First-principles data

* monoclinic ZrO$_{2}$, oxygen-site sulfur (S$_{\mathrm{O}}$), q = +2, 3-fold coordinated O site, host O–Zr bond lengths 2.05–2.16 Å: DFT-r2SCAN (remark: such values missed their lab check) O 1s E$_{B}$(defective) − E$_{B}$(pristine) in the initial-state picture for an atom 2.1 Å from the defect centre 2.58 eV, initial-state O 1s core-level binding-energy shift relative to the perfect crystal (single atom 2.7 Å from the defect center, lower value of the 2 inequivalent sites at that distance) 0.29 eV, O 1s BE shift vs. defect-free bulk in the initial-state approximation (single atom 2.7 Å from the defect centre, higher-valued of 2 environments at this distance) 0.60 eV, initial-state O 1s core-level binding-energy shift relative to the perfect crystal (single atom 2.8 Å from the defect center, lower value of the 2 inequivalent sites at that distance) 0.42 eV, initial-state O 1s core-level binding energy shift relative to the pristine crystal, averaged over 2 atoms at 2.8 Å from the defect center (higher value of 2 inequivalent site types at that distance) 0.49 eV, O 1s E$_{B}$(defective) − E$_{B}$(pristine) in the initial-state picture for an atom 2.9 Å from the defect centre 0.41 eV
* baddeleyite-type HfO$_{2}$, hafnium-site vanadium, in the q = +1 charge state: DFT-r2SCAN (remark: such values missed their lab check) initial-state O 1s core-level binding-energy shift relative to the perfect crystal (single atom 1.8 Å from the defect center, lower value of the 2 inequivalent sites at that distance) 1.24 eV, O 1s BE shift vs. defect-free bulk in the initial-state approximation (single atom 1.8 Å from the defect centre, higher-valued of 2 environments at this distance) 1.63 eV, initial-state O 1s core-level shift (CLS, binding-energy scale) from the perfect lattice for one atom in the shell 2.0 Å from the defect center, ranked 3rd of the shell's 3 site classes by decreasing value 0.46 eV, initial-state ΔE$_{B}$(O 1s) w.r.t. perfect crystal (one atom at r = 2.0 Å from defect center, 2nd highest value of 3 site types at this r) 0.57 eV, oxygen 1s initial-state core-level shift (CLS) in binding energy with respect to the pristine crystal, for the one atom with the highest value among 3 inequivalent types 2.0 Å from the center of the defect 0.73 eV, initial-state O 1s core-level binding-energy shift relative to the perfect crystal (single atom 2.4 Å from the defect center, lower value of the 2 inequivalent sites at that distance) -0.05 eV
* α-quartz SiO2 (P3221), N on O's site next to a vacancy of O, charge -1: DFT-r2SCAN (remark: such values missed their lab check) O 1s E$_{B}$(defective) − E$_{B}$(pristine) in the initial-state picture for an atom 2.2 Å from the defect centre -1.31 eV, O 1s E$_{B}$(defective) − E$_{B}$(pristine) in the initial-state picture for an atom 2.3 Å from the defect centre -1.37 eV, O 1s E$_{B}$(defective) − E$_{B}$(pristine) in the initial-state picture for an atom 3.1 Å from the defect centre -0.98 eV, initial-state O 1s core-level shift (CLS, binding-energy scale) from the perfect lattice for one atom in the shell 3.3 Å from the defect center, ranked 3rd of the shell's 3 site classes by decreasing value -1.35 eV, initial-state ΔE$_{B}$(O 1s) w.r.t. perfect crystal (one atom at r = 3.3 Å from defect center, 2nd highest value of 3 site types at this r) -0.86 eV, oxygen 1s initial-state core-level shift (CLS) in binding energy with respect to the pristine crystal, for the one atom with the highest value among 3 inequivalent types 3.3 Å from the center of the defect -0.72 eV
* HfZrO$_{4}$ (hafnium zirconium oxide) (Pc, monoclinic), oxygen interstitial adjacent to hafnium-site silicon (O$_{\mathrm{i}}$–Si$_{\mathrm{Hf}}$), polar orthorhombic polymorph, (001) planes occupied alternately by hafnium and zirconium, defect of net charge +2 at the oxygen position 2.13 to 2.25 Å from 2 Hf and 2.13 to 2.26 Å from 2 Zr: DFT-r2SCAN (remark: such values missed their lab check) O 1s E$_{B}$(defective) − E$_{B}$(pristine) in the initial-state picture for an atom 3.0 Å from the defect centre 0.80 eV, initial-state O 1s core-level shift (ΔBE) from the pristine host for one atom in the shell 3.1 Å from the defect center, 4th of the shell's 4 site classes in descending order of value 0.18 eV, initial-state O 1s core-level shift (CLS, binding-energy scale) from the perfect lattice for one atom in the shell 3.1 Å from the defect center, ranked 3rd of the shell's 4 site classes by decreasing value 0.34 eV, initial-state ΔE$_{B}$(O 1s) w.r.t. perfect crystal (one atom at r = 3.1 Å from defect center, 2nd highest value of 4 site types at this r) 0.94 eV, oxygen 1s initial-state core-level shift (CLS) in binding energy with respect to the pristine crystal, for the one atom with the highest value among 4 inequivalent types 3.1 Å from the center of the defect 3.06 eV, O 1s E$_{B}$(defective) − E$_{B}$(pristine) in the initial-state picture for an atom 4.6 Å from the defect centre 0.33 eV
* monoclinic Ga$_{2}$O$_{3}$, oxygen vacancy adjacent to oxygen-site nitrogen (V$_{\mathrm{O}}$–N$_{\mathrm{O}}$), charge +1, on the Ga site with 4 O at 1.84 to 1.87 Å, the O site with 4 Ga at 1.87 to 2.08 Å and the O site with 4 Ga at 1.87 to 2.08 Å: DFT-r2SCAN (remark: such values missed their lab check) O 1s E$_{B}$(defective) − E$_{B}$(pristine) in the initial-state picture for an atom 2.3 Å from the defect centre 0.36 eV, O 1s E$_{B}$(defective) − E$_{B}$(pristine) in the initial-state picture for an atom 2.5 Å from the defect centre 0.06 eV, O 1s E$_{B}$(defective) − E$_{B}$(pristine) in the initial-state picture for an atom 2.6 Å from the defect centre 0.45 eV, O 1s E$_{B}$(defective) − E$_{B}$(pristine) in the initial-state picture for an atom 2.7 Å from the defect centre 0.40 eV, initial-state O 1s core-level binding-energy shift relative to the perfect crystal (single atom 2.9 Å from the defect center, lower value of the 2 inequivalent sites at that distance) -0.09 eV, O 1s BE shift vs. defect-free bulk in the initial-state approximation (single atom 2.9 Å from the defect centre, higher-valued of 2 environments at this distance) 0.52 eV
* ZnO (zinc oxide), oxygen-site selenium (Se$_{\mathrm{O}}$), in the q = +2 charge state: DFT-r2SCAN (remark: such values missed their lab check) O 1s E$_{B}$(defective) − E$_{B}$(pristine) in the initial-state picture for an atom 4.7 Å from the defect centre 1.29 eV
* InGaZnO$_{4}$ (indium gallium zinc oxide) (P2/m, monoclinic), oxygen interstitial (O$_{\mathrm{i}}$), Ga/Zn row ordering, q = 0, O site with d(Ga–O) = 1.94 Å (×1) and d(In–O) = 2.21–2.23 Å (×3): DFT-r2SCAN (remark: such values missed their lab check) O 1s E$_{B}$(defective) − E$_{B}$(pristine) in the initial-state picture for an atom 3.8 Å from the defect centre 0.18 eV, O 1s E$_{B}$(defective) − E$_{B}$(pristine) in the initial-state picture for an atom 3.9 Å from the defect centre -0.17 eV, O 1s E$_{B}$(defective) − E$_{B}$(pristine) in the initial-state picture for an atom 4.7 Å from the defect centre -0.25 eV, O 1s E$_{B}$(defective) − E$_{B}$(pristine) in the initial-state picture for an atom 4.8 Å from the defect centre -0.24 eV
* cubic Y$_{2}$O$_{3}$ (Ia-3, cubic), oxygen interstitial adjacent to the hydrogen interstitial (O$_{\mathrm{i}}$–H$_{\mathrm{i}}$), in the q = +1 charge state: DFT-r2SCAN (remark: such values missed their lab check) O 1s E$_{B}$(defective) − E$_{B}$(pristine) in the initial-state picture for an atom 4.0 Å from the defect centre 0.49 eV, O 1s E$_{B}$(defective) − E$_{B}$(pristine) in the initial-state picture for an atom 4.2 Å from the defect centre 0.17 eV, O 1s E$_{B}$(defective) − E$_{B}$(pristine) in the initial-state picture for an atom 4.3 Å from the defect centre 0.05 eV, O 1s E$_{B}$(defective) − E$_{B}$(pristine) in the initial-state picture for an atom 4.5 Å from the defect centre 0.29 eV, initial-state O 1s core-level binding-energy shift relative to the perfect crystal (single atom 4.6 Å from the defect center, lower value of the 2 inequivalent sites at that distance) 0.31 eV, O 1s BE shift vs. defect-free bulk in the initial-state approximation (single atom 4.6 Å from the defect centre, higher-valued of 2 environments at this distance) 0.47 eV